DFT results

Task: estimate the r2SCAN result for cubic Ir in #225 (shear plane (111), shear direction [11-2], constant isotropic confining pressure 4 GPa, all other stresses relaxed, stress and strain zeroed after pressurization).
Answer: bond length d of the most stretched Ir–Ir pair at a shear strain of 0% 2.708 Å, bond length d of the most stretched Ir–Ir pair at a shear strain of 1.4% 2.726 Å, bond length d of the most stretched Ir–Ir pair at a shear strain of 3.5% 2.753 Å, bond length d of the most stretched Ir–Ir pair at a shear strain of 7% 2.802 Å and bond length d of the most stretched Ir–Ir pair at a shear strain of 10.5% 2.856 Å